r2SCAN+rVV10 gives BiPtAlSe4 [C2/m] a density ρ of 6.79 g cm⁻³, an energy relative to competing phases of 53 meV per atom and a cohesive energy Ec of 3.91 eV atom⁻¹.
DFT-r2SCAN gives PtNi2ScLa2C4 [P2_1/c] a density ρ of 7.34 g cm⁻³, a cohesive energy Ec of 6.21 eV atom⁻¹ and a density of states at the Fermi energy of 0.308 per eV per atom.
r2SCAN+rVV10 gives Ni2ZnAs2 [R3m] a density ρ of 7.69 g cm⁻³, an energy relative to competing phases of 42 meV per atom, a cohesive energy Ec of 3.77 eV atom⁻¹ and a density of states at the Fermi energy of 0.43 per eV per atom.
DFT-r2SCAN predicts that Re2Mo4TiSe8 [P-1] has a density ρ of 7.58 g cm⁻³, an energy relative to competing phases of 78 meV per atom and a cohesive energy Ec of 4.81 eV atom⁻¹.
DFT-r2SCAN gives Co3YSi [Imma] a density ρ of 6.36 g cm⁻³, an energy relative to competing phases of 142 meV per atom, a cohesive energy Ec of 4.89 eV atom⁻¹ and a density of states at the Fermi energy of 0.63 per eV per atom.
DFT-r2SCAN predicts that SnCu6 [P2_1/m] has a density ρ of 8.80 g cm⁻³, an energy relative to competing phases of 28 meV per atom, a cohesive energy Ec of 3.78 eV atom⁻¹ and a density of states at the Fermi energy of 0.29 per eV per atom.
DFT-r2SCAN predicts that 6R-CaGe2 [R-3m] has a density ρ of 4.39 g cm⁻³, a cohesive energy Ec of 3.84 eV atom⁻¹ and a density of states at the Fermi energy of 0.109 per eV per atom.
DFT-r2SCAN gives NbHf2Co2N5 [P2_1/m] a density ρ of 9.79 g cm⁻³, an energy relative to competing phases of 77 meV per atom, a cohesive energy Ec of 6.34 eV atom⁻¹ and a density of states at the Fermi energy of 0.17 per eV per atom.
DFT-r2SCAN predicts that PbGe2O6 [P-31m] has a density ρ of 7.67 g cm⁻³ and a cohesive energy Ec of 4.61 eV atom⁻¹.
r2SCAN+rVV10 gives NbSn3Te5 [P312] a density ρ of 6.26 g cm⁻³, an energy relative to competing phases of 45 meV per atom, a cohesive energy Ec of 3.62 eV atom⁻¹ and a density of states at the Fermi energy of 0.28 per eV per atom.
DFT-r2SCAN gives Hg2AgPu5 [I4/mcm] a density ρ of 12.94 g cm⁻³, an energy relative to competing phases of 85 meV per atom, a cohesive energy Ec of 2.63 eV atom⁻¹ and a density of states at the Fermi energy of 1.42 per eV per atom.
r2SCAN+U predicts that NbMn2O6 [P4_2nm] has a density ρ of 5.24 g cm⁻³ and an energy relative to competing phases of 29 meV per atom.